formula; system; theory; mean cobalt–ring nitrogen bond length [Å]; average cobalt–water bond length [Å]; number of solute–H···OH₂ hydrogen bonds to the outer waters; number of H-bonds accepted from outer-shell waters
[Co(C3H4N2)(H2O)5]²⁺ complex in water; "octahedral, quartet, ligand bound by 1 ring N, protonated at ring N; ligand, in any protonation state: pyrazole"; B3LYP-D4/C-PCM with 12 explicit outer waters; 2.097; 2.154; 11; 3